Task: estimate the r2SCAN+rVV10 result for C substituting for O in Ba2BiTaO6 (R-3) (1 in 18).
Answer: ΔE_sub 7.96 eV

Q: What does HISS give for a (110)-oriented surface of tetragonal Ta3Ag2 (I4/mmm) (7.1 Å film)?
A: The E_vac − EF is 4.62 eV.